Calculated properties

- orthorhombic MnNi5 (Cmmm): r²SCAN elastic stiffness constant C44 144 GPa, elastic stiffness constant C55 146 GPa, elastic stiffness constant C66 142 GPa